alpha-CuGaO2, carriers: electrons; PBEsol, with the gap widened to HSE06's; ion-clamped dielectric constant (E_g increased to the HSE06 value): 5.0; ε_static (E_g widened to the HSE06 value): 9.6
Ba3Mo2O8 (space group No. 15); r2SCAN+U (remark: the magnetic order is undecided); maximum local moment m_max: 0.43 μB; magnetization: 0.11 T; magnetic energy difference ΔE = E_other − E_FM (lowest-energy other order): -1 meV per magnetic atom
CrHfAsO6 (space group No. 163); r2SCAN+U; B_0: 235 GPa
AgScSe2 (space group No. 160); G0W0 with spin-orbit coupling; calculated energy gap: 1.90 eV